formula  system  theory  remark  E_TS − E(separated reactants) [eV]  activation energy from the adsorbed state [eV]  transition-state energy difference between the inhibited and uninhibited surfaces (inhibited − uninhibited, each at its best site) [eV]  reaction energy from the separated reactants to the adsorbed products [eV]
amorphous SiO2 with 4.1×10¹⁴ OH/cm²  reaction O-H* + Ru(tmm)(CO)3 → O-Ru(CO)3(tmm·H)* (Ru(tmm)(CO)3 = tricarbonyl(trimethylenemethane)ruthenium) at a full inhibitor layer of 1,3-dimethylimidazol-2-ylidene (bound by IMe + H* → C5H9N2*; 0.7 per nm²), 1.45 nm² cell  r²SCAN+rVV10  not checked against measurements; one patch of a glass that a learned potential made; the slab has a lower form  0.57  1.28  0.40  -0.53